First-principles data

r2SCAN gives the (010) face of cotunnite (plumbous chloride) (9.0 Å film) an ionization potential of 7.38 eV.
vdW-DF-cx gives a slab model of the (110) surface of silver monochloride (AgCl) (about 10 Å thick, with Cu for the outermost Ag) an ionization potential of 5.64 eV.
PBE0@PBE predicts that the (110) face of hafnium(IV) silicate (HfSiO₄) in F4̄3m, No. 216 (5.8 Å film) has an ionization potential of 7.10 eV.
PBE+D3(BJ) gives a freestanding sheet of HfZrS₄ in P2/m, No. 10 (2 layers) an ionization potential of 6.34 eV.